DFT results

[LAK on r2SCAN geometries] a-In–Ga–Zn–O with cation ratio In:Ga:Zn = 5:1:3, O atom (bonded to 3 In and 1 Zn at 2.10 to 2.14 Å), defect-free, quenched sample 4 (remark: such values missed their lab check; a learned potential made the glass): quadrupole coupling C_Q of ¹⁷O = -2.76 MHz
[HSE06 hybrid DFT] monoclinic HfO2 (P21/c), N on O's site next to Ti on Hf's site, in its lowest form at each charge (remark: not checked against measurements): relaxation volume (charge +3, Fermi level at the valence band top) = 0.5 Å³, relaxation volume (charge +3, Fermi level at the conduction band bottom) = 0.6 Å³, slope of the formation energy with tensile biaxial strain in the (001) plane (charge +3, Fermi level at the valence band top) = 53 meV/%, slope of the formation energy with tensile strain under uniaxial stress along [100] (charge +3, Fermi level at the valence band top) = 44 meV/%
[r2SCAN+rVV10] Ag(111) under 3% of biaxial tension: d-band centre of top-layer Ag relative to the Fermi level = -4.35 eV
[r2SCAN meta-GGA] 4H-SiC (P63mc), B on Si's site next to a vacancy of Si, on the hexagonal site of Si and the hexagonal site of Si, net spin 3 μB at charge -2 and 2 μB at charge -3, in a metastable form at charge -3 (remark: the spin is unsure; the pair isn't bound at some charges; such values missed their lab check): relaxation energy (charge -2, from the geometry of charge -3) = 0.31 eV, Huang Rhys factor (charge -2, from the geometry of charge -3) = 4.4, effective phonon energy (charge -2, along the -2/-3 configuration coordinate) = 60 meV, relaxation energy (charge -3, from the geometry of charge -2) = 0.31 eV, Huang Rhys factor (charge -3, from the geometry of charge -2) = 4.2, effective phonon energy (charge -3, along the -2/-3 configuration coordinate) = 63 meV
[HSE06 + Boltzmann transport with a constant mean free path] MoCoB (Pnma), r2SCAN structure, axes b < a < c (remark: the same calculation in r2SCAN missed its lab check): apparent carrier density from the size of the mean Hall coefficient at 295 K = 2.45 ×10²² cm⁻³, Hall mobility at 295 K per nm of mean free path = 0.752 cm²/(V s)
[PBEsol on r2SCAN geometries] an extra Si atom in amorphous Ti35Al15N50, relaxed from the largest voids, mean over sites (remark: not checked against measurements; a learned potential made the glass): solution energy (against bulk Si) = 0.19 eV
[harmonic free energies on rev-vdW-DF2] an adlayer of atomic Br on Mo/Si-terminated tetragonal MoSi2(110), 1.25 nm² cell (remark: not checked against measurements; rough, and ignores reactions; a lower bound, as no denser layer was counted): equilibrium coverage (200 °C, under 10 Pa of Br2) = 8.8 per nm², equilibrium coverage (300 °C, under 10 Pa of Br2) = 7.2 per nm², equilibrium coverage (400 °C, under 10 Pa of Br2) = 7.2 per nm²
[HSE06 hybrid DFT] fluorine incorporated in place of oxygen in the amorphous InGaZnO4 network, at an O site originally bonded to Ga at 1.91 Å, In at 2.14 Å, In at 2.26 Å, In at 2.33 Å, Fermi level at the conduction band minimum, against ½F2 and ½O2 (remark: a learned potential made the glass; not checked against measurements; one site in one model): formation energy (charge +1) = -0.89 eV, formation energy (charge -1) = 1.36 eV